DFT results

MgCu2SiS2Te2 (C2, No. 5); PBEsol (remark: doubtful); harmonic mean of the directional hole effective masses: 0.393 m0
CsCdCl2Br (P4/mmm, No. 123); HSE06; theoretical Eg: 2.5 eV
MgCd2Zn5O8 (P3m1, No. 156); SCAN0; theoretical min. direct gap: 2.694 eV
Al2BPAs2 (P3m1), at 9 GPa; r²SCAN; minimum optical phonon frequency ω_min at the Γ point (imaginary modes negative): 58.72 cm⁻¹; Tr(κL)/3 at 300 K: 25.78 W/(m·K); phonon thermal conductivity κph in the plane normal to c at 300 K: 27.74 W/(m·K); lattice thermal conductivity κL along c at 300 K: 21.87 W/(m·K); mean κ_lat of the monoisotopic crystal at T = 300 K: 25.85 W/(m·K)
Mg3Mn2HgTe6 (P3m1); PBEsol (remark: not the ground state); bulk modulus K: 40 GPa
Be2Si2AsP3 (C2); PET-OMat-S (machine-learned potential); volume: 17 Å³ per atom
Pt4Pb (I4/m, No. 87); PET-MAD-S 1.6 (machine-learned potential); volume: 17 Å³ per atom
InFBrI (R3m); BEEF-vdW; electron effective mass m*: 0.19 m0
Sr3VBiO8 (R3m, No. 160); AM05; volume: 16 Å³ per atom
magnesium fluoride (Pa-3, No. 205); EV93; theoretical Eg: 7.9 eV; vs experiment: MgF2 (P42/mnm): band gap = 12.2 eV
Cu3AgCl4 (I-42m, No. 121), ε_biax = +0.8% in the (001) plane; GFN1-xTB (tight binding); volume: 22 Å³ per atom
SrHgIn2Ge (I4mm, No. 107), -2.4% equibiaxial strain in (110), other strain components zero; mBEEF; DOS within ~0.2 eV of EF: 0.290 states/eV per atom; strain energy per atom: 10.37 meV atom⁻¹; average in-plane stress (tensile positive): -2.617 GPa